First-principles data

Calculations on Ag7ZnGa7ReTe4S12 (space group P1, #1) with r²SCAN yield a theoretical density of 5.34 g/cc and an atomization energy per atom of 3.35 eV atom⁻¹.
Calculations on the Re-Rh compound ReRh (space group Pbcm) with r²SCAN yield a root-mean-square band velocity at E$_{F}$ of 4.35 10⁵ m/s, an intraband plasma frequency for a-axis polarisation of 4.65 eV, an ω$_{p}$,b of 4.48 eV and a c-axis plasma frequency of 5.18 eV.
With the study of doping limits (r²SCAN+rVV10, against HSE06's band edges), we obtain for Li12HgCd5S12 (space group Cmm2) a p-type pinning level E$_{pin}$ − E$_{VBM}$ of 1.12 eV, an n-type doping limit below the CBM of 1.14 eV and a min(n-type doping limit below CBM, p-type doping limit above VBM) of 1.12 eV.
Calculations on the lithium indium aluminum antimonide Li$_{12}$InAl$_{3}$Sb$_{8}$ (space group P$\bar{4}$) with HSE06 with spin-orbit coupling yield a decrease in the HSE06 bandgap on including SOC of 0.21 eV.